| compound | system | functional | remark | VBM position with the wurtzite VBM as zero, anion-aligned [eV] | CBM relative to wurtzite CBM (aligned at the anions) [eV] |
|---|---|---|---|---|---|
| cubic rocksalt (B1) GaN with magnesium and tantalum substituting 16.7% and 8.33% of the cations, respectively | no applied stress, one SQS realization with cell contents Ga36Mg8Ta4N48 | HSE06 on r2SCAN+rVV10 geometries | not checked against measurements | -0.02 | -0.14 |
| cubic (B1) AlN with 2.08% cation-site Ca and 2.08% anion-site O substitution | no applied stress, one SQS realization with cell contents Al47CaN47O | HSE06 on r2SCAN+rVV10 geometries | not checked against measurements | 0.66 | 1.26 |